Computed values

[PBE] ordered PbS0.5Se0.5(110) slab (P4mm), d_slab = 18.4 Å: E_vac − E_CBM = 3.51 eV
[r2SCAN] ordered AlSe0.5S0.5 (P-3m1), 2D sheet, 1L nanosheet: E_vac − E_CBM = 3.90 eV
[PBEsol] ordered Ga0.5Al0.5P(11-20) slab (R3m), d_slab = 5.8 Å: E_vac − E_CBM = 5.18 eV
[PBE+D3] BaSeS (Cc), (010) surface, 4.9 Å film: E_vac − E_CBM = 3.83 eV